Computed values

Crystal	Space group	Functional	Remark	Energy of mixing from Cu2ZnGeSe3Te and Cu2BeGeSe3Te in the Cm structure [meV/atom]
Be1 Cu4 Ge2 Se6 Te2 Zn1	No. 6	vdW-DF3-opt2	doubtful: it includes the strain energy of another functional's geometry	4.544